Computed values

- ligand-exchange pathway from HfH3I + AlH3 to HfH4 + AlH2I in the gas phase: collision-limit rate theory on ωB97M-V//ωB97X-D3(BJ) (remark: not checked against measurements; no saddle was found, and the real rate may be far lower; the pair may be trapped as a complex) base-10 logarithm of an upper bound on the probability of reaction per collision (100 °C, high-pressure limit) -7.3, base-10 logarithm of an upper bound on the probability of reaction per collision (200 °C, high-pressure limit) -5.8, base-10 logarithm of an upper bound on the probability of reaction per collision (300 °C, high-pressure limit) -4.9, base-10 logarithm of an upper bound on the probability of reaction per collision (400 °C, high-pressure limit) -4.2